Computed values

DFT (PBEsol) run on tetragonal ZrO2 (P42/nmc), clamped to the polar phase's (011) plane at +1% biaxial strain, in its own lowest orientation (remark: the same calculation in r2SCAN+rVV10 missed its lab check) finished: total energy relative to the ferroelectric orthorhombic (Pca2_1) film = 39.4 meV per formula unit
r2SCAN+rVV10 run on Sc-substituted m-phase HfO2 (P21/c) with a Sc cation fraction of 6.25% and a compensating O-vacancy fraction of 1.56%, clamped to the polar phase's (111) plane at +1% biaxial strain, in its own lowest orientation, one quasi-random Hf30Sc2O63 cell (remark: not checked against measurements) finished: total energy relative to the ferroelectric orthorhombic (Pca2_1) film = 27.1 meV per formula unit
DFT (r2SCAN) run on antipolar Pbca phase of ZrO2 with Nd substituted on 6.25% of the cation sites and 1.56% of the O sites vacant for charge compensation, clamped to the polar phase's (111) plane at 0% biaxial strain, in its own lowest orientation, one quasi-random Zr30Nd2O63 cell (remark: not checked against measurements) finished: total energy relative to the ferroelectric orthorhombic (Pca2_1) film = -3.7 meV per formula unit
r2SCAN+rVV10 run on P42/nmc tetragonal Hf0.5Zr0.5O2, Ca on 6.25% of cation sites, compensating O vacancies on 3.12% of O sites, clamped to the polar phase's (111) plane at -2% biaxial strain, in its own lowest orientation, one quasi-random Hf15Zr15Ca2O62 cell (remark: this method missed its lab check; the tetragonal cell is distorted, and is tetragonal only on average) finished: total energy relative to the ferroelectric orthorhombic (Pca2_1) film = -41.7 meV per formula unit
DFT (PBEsol) run on ZrO2 in the polar orthorhombic phase (space group Pca2_1, No. 29) with uncompensated V_O on 3.12% of O sites, clamped to the polar phase's (111) plane at -2% biaxial strain, in its own lowest orientation, Zr32O62 cell (remark: not checked against measurements) finished: total energy relative to the ferroelectric orthorhombic (Pca2_1) film = 0.0 meV per formula unit
HSE06 on r2SCAN+rVV10 geometries run on Lu-substituted m-phase HfO2 (P21/c) with a Lu cation fraction of 6.25% and a compensating O-vacancy fraction of 1.56%, clamped to the polar phase's (111) plane at 0% biaxial strain, in its own lowest orientation, one quasi-random Hf30Lu2O63 cell (remark: not checked against measurements; the monoclinic phase is strongly distorted) finished: total energy relative to the ferroelectric orthorhombic (Pca2_1) film = 15.0 meV per formula unit
DFT-LDA run on Zn-substituted m-phase Hf0.5Zr0.5O2 (P21/c) with a Zn cation fraction of 3.12% and a compensating O-vacancy fraction of 1.56%, clamped to the polar phase's (001) plane at -2% biaxial strain, in its own lowest orientation, one quasi-random Zr16Hf15ZnO63 cell (remark: not checked against measurements) finished: total energy relative to the ferroelectric orthorhombic (Pca2_1) film = -30.0 meV per formula unit
DFT (r2SCAN) run on antipolar Pbca phase of HfO2 with La substituted on 6.25% of the cation sites and 1.56% of the O sites vacant for charge compensation, clamped to the polar phase's (111) plane at -1% biaxial strain, in its own lowest orientation, one quasi-random Hf30La2O63 cell (remark: not checked against measurements) finished: total energy relative to the ferroelectric orthorhombic (Pca2_1) film = -6.7 meV per formula unit
HSE06 on r2SCAN+rVV10 geometries run on Y-substituted m-phase Hf0.5Zr0.5O2 (P21/c) with an Y cation fraction of 12.5% and a compensating O-vacancy fraction of 3.12%, clamped to the polar phase's (001) plane at -2% biaxial strain, in its own lowest orientation, one quasi-random Hf14Zr14Y4O62 cell (remark: not checked against measurements) finished: total energy relative to the ferroelectric orthorhombic (Pca2_1) film = -19.9 meV per formula unit
DFT-LDA run on P42/nmc tetragonal ZrO2, Y on 12.5% of cation sites, compensating O vacancies on 3.12% of O sites, clamped to the polar phase's (001) plane at +2% biaxial strain, in its own lowest orientation, one quasi-random Zr28Y4O62 cell (remark: the same calculation in r2SCAN+rVV10 missed its lab check; a more distorted form of the stress-free polar phase is lower; the tetragonal cell is distorted, and is tetragonal only on average) finished: total energy relative to the ferroelectric orthorhombic (Pca2_1) film = -21.9 meV per formula unit
r2SCAN+rVV10 run on P42/nmc tetragonal Hf0.5Zr0.5O2, Sr on 6.25% of cation sites, compensating O vacancies on 3.12% of O sites, clamped to the polar phase's (001) plane at -2% biaxial strain, in its own lowest orientation, one quasi-random Hf15Zr15Sr2O62 cell (remark: this method missed its lab check; the tetragonal cell is distorted, and is tetragonal only on average) finished: total energy relative to the ferroelectric orthorhombic (Pca2_1) film = -20.0 meV per formula unit
DFT-LDA run on monoclinic P21/c Hf0.5Zr0.5O2 doped with 12.5% Ti on the cation sites, clamped to the polar phase's (001) plane at +2% biaxial strain, in its own lowest orientation, one quasi-random Hf14Zr14Ti4O64 cell (remark: not checked against measurements) finished: total energy relative to the ferroelectric orthorhombic (Pca2_1) film = -77.0 meV per formula unit
DFT (r2SCAN) run on antipolar orthorhombic (Pbca) Hf0.5Zr0.5O2 with Be on 3.12% of the cation sites and compensating vacancies on 1.56% of the O sites, clamped to the polar phase's (001) plane at 0% biaxial strain, in its own lowest orientation, one quasi-random Zr16Hf15BeO63 cell (remark: not checked against measurements) finished: total energy relative to the ferroelectric orthorhombic (Pca2_1) film = -1.1 meV per formula unit